Simulation summary

- Ca3AsP2 in P-62m: BSE on r2SCAN linear dichroism of the P K edge 0.60 Mb, depth of the P K edge's first peak under the conduction band by the Bethe-Salpeter equation 0.6 eV
- Na$_3$MgHP$_2$O$_8$ in P$\bar{1}$: BSE on r2SCAN linear dichroism of the P K edge 0.63 Mb, depth of the P K edge's first peak under the conduction band by the Bethe-Salpeter equation 0.8 eV
- SrP in P$\bar{6}$2m: BSE on r2SCAN linear dichroism of the P K edge 0.56 Mb, depth of the P K edge's first peak under the conduction band by the Bethe-Salpeter equation 0.6 eV
- KLi$_2$P in Pmmn: BSE on r2SCAN linear dichroism of the P K edge 0.31 Mb, depth of the P K edge's first peak under the conduction band by the Bethe-Salpeter equation -0.3 eV